With HSE06, we obtain for the Sr2ScSbO6(010) surface in P21/c (5.7 Å film) a theoretical band gap of 4.02 eV. Calculations on a free-standing 2D crystal of SbAt3 in R-3 (1 layer) with rVV10 yield a mean distance to the nearest neighbour of 3.164 Å, a height between the outermost atoms of 3.756 Å and a lattice constant a of 7.627 Å.